monoclinic C₃Hf₆NO₂ (C2/m)
functional: r²SCAN
interband part of Im ε(ω) at a photon energy of 3 eV: 3.5
interband part of Im ε(ω) at a photon energy of 5 eV: 5.2

Sc2CuGa2 (P4/mbm)
functional: r²SCAN
real part ε1 of the complex permittivity for 633 nm light: -2.0
ε2 at 633 nm: 19

orthorhombic BaCuInSe₃ (Cmcm)
functional: HSE06
computed smallest direct gap: 0.85 eV
computed energy gap including spin-orbit interaction: 0.78 eV
computed smallest direct gap including spin–orbit coupling (SOC): 0.78 eV

orthorhombic Fe₂Pd₅Zn (Pbam)
functional: r²SCAN
volume per atom: 14.2 Å³ per atom